Simulation summary

Formula	Symmetry	Case	Method	Remark	Surface formation energy [J m⁻²]
Sc2Pd2Ag	P4/mbm	(100) facet, 7.3 Å thick film	SOGGA	doubtful: it includes the strain energy of another functional's geometry	1.64
VWPd4	P4/mmm	(110) surface, 5.8 Å film	r²SCAN	-	2.19
Y3NiAl3Ge2	P-62m	(10-10) facet, 17.9 Å thick film	HSE	doubtful: it includes the strain energy of another functional's geometry	1.14
Ta2WC3	I4/mmm	(001) facet, 6.6 Å thick film	HSE	doubtful: it includes the strain energy of another functional's geometry	1.51
MnAu2Ag6	C2/m	(001) surface, 12.1 Å film	r2SCAN+rVV10	-	1.28
VPt	P4/mmm	(110) surface, 9.4 Å film	r2SCAN+SOC	-	2.85
Cu3Au-type MnNi3	-	(311) facet, 6.3 Å thick film	vdW-DF	doubtful: it includes the strain energy of another functional's geometry	2.45
Ti3Ir2NiInAl2	Amm2	(010) facet, 12.5 Å thick film	SevenNet-l3i5 (machine-learned potential)	-	2.08
Ca5ZnIn4	P4/mmm	(110) facet, 8.0 Å thick film	r²SCAN	doubtful: the cells may differ in a second way, such as a distortion that only some of them made, so their differences needn't come from the stated change	0.73
Cs2CuAuI6	I4/mmm	(100) facet, 4.0 Å thick film	PET-OMat-S+D3(BJ) (machine-learned potential)	-	0.20
LaNi2Zn5	Immm	(010) facet, 10.8 Å thick film	GGA-PBEsol	-	1.30
Co4NiIn5	P4/mmm	(110) surface, 6.5 Å film	MACE-MPA-0 (machine-learned potential)	-	1.11
Cs2PbZn2S4	C2/m	(010) surface, 8.1 Å film	SG4	doubtful: it includes the strain energy of another functional's geometry	0.30
K2CdSnS4	I-4	(100) facet, 14.5 Å thick film	PET-OMAD-S (machine-learned potential)	-	0.19
La4YSe5	I4/mmm	(110) surface, 6.0 Å film	HSE	doubtful: it includes the strain energy of another functional's geometry	0.43
Co4Pd2Ni	R3m	(11-20) facet, 6.4 Å thick film	r²SCAN	-	1.88
ZrPdIn2	Cmcm	(001) facet, 10.4 Å thick film	HSE	doubtful: it includes the strain energy of another functional's geometry	1.51
Ru7Co	P-6m2	(11-20) facet, 5.4 Å thick film	r²SCAN	doubtful	3.33
Co3PdNi2	P3m1	(11-20) facet, 5.1 Å thick film	r2SCAN+rVV10	doubtful: it includes the strain energy of another functional's geometry	2.43
MoNi2Si3	R3m	(11-20) facet, 5.6 Å thick film	PET-OMat-S (machine-learned potential)	-	1.69
Ca2PdAu	Fm-3m	(110) facet, 12.5 Å thick film	r2SCAN+SOC	-	0.75
MgMnSi	P4/nmm	(100) facet, 9.5 Å thick film	MACE-MPA-0 (machine-learned potential)	-	1.27
BeCdZnTe3	P3m1	(11-20) facet, 8.5 Å thick film	PET-MAD-S 1.6 (machine-learned potential)	-	0.26
Hf2MnRh	P4/mmm	(110) facet, 6.7 Å thick film	optB88-vdW	doubtful: it includes the strain energy of another functional's geometry	2.41